Computed values

Compound  Space group  Case  Functional  Result
NbWSe₄  Cmmm  -  PBE  lowest optical phonon at the zone centre (negative if imaginary) -25.37 cm⁻¹
CuPt-ordered Ga₀.₅Al₀.₅As  -  +3.6% uniaxial deformation along [0001], cell otherwise fixed  PET-OMAD-S (machine-learned potential)  lowest optical phonon at the zone centre (negative if imaginary) 64.79 cm⁻¹
InBiPBr  -  two-dimensional structure, under an in-plane biaxial strain of +2%  MACE-MPA-0 (machine-learned potential)  lowest optical phonon at the zone centre (negative if imaginary) 47.06 cm⁻¹
LiCuHgI₄  P222  -  PBE  lowest optical phonon at the zone centre (negative if imaginary) 32.17 cm⁻¹
Rb₂OsBr₆  Fm-3m  -  PBEsol  lowest optical phonon at the zone centre (negative if imaginary) 26.24 cm⁻¹
ordered Ge₀.₅Si₂Sn₀.₅C₂  Imm2  -  PET-OMat-S (machine-learned potential)  lowest optical phonon at the zone centre (negative if imaginary) 101.4 cm⁻¹
GeSi5N8  Pm  +1.5% uniaxial strain along [010]  GFN1-xTB (tight binding)  lowest optical phonon at the zone centre (negative if imaginary) 122.2 cm⁻¹
cuprite Cu₂O  -  biaxially strained by +1.5% in the (001) plane  rigid-ion Morse (force field)  lowest optical phonon at the zone centre (negative if imaginary) -50.26 cm⁻¹
PbCdSSe  R3m  under 1 GPa  PBEsol  lowest optical phonon at the zone centre (negative if imaginary) 67.96 cm⁻¹
Na₃OI  Pm-3m  biaxially strained by +2.4% in the (001) plane  PBE  lowest optical phonon at the zone centre (negative if imaginary) 86.61 cm⁻¹; mean electronic relative permittivity 3.669; long-wavelength refractive index (mean over directions) 1.915
CoAl₃  P4/mmm  -  PBEsol  lowest optical phonon at the zone centre (negative if imaginary) 99.33 cm⁻¹
GaAl₂B₂N₅  R3m  under uniaxial strain of -1.2% in the [0001] direction  PBE  lowest optical phonon at the zone centre (negative if imaginary) 111.8 cm⁻¹; mean electronic relative permittivity 5.017; long-wavelength refractive index (mean over directions) 2.240; birefringence (extraordinary less ordinary index) -0.049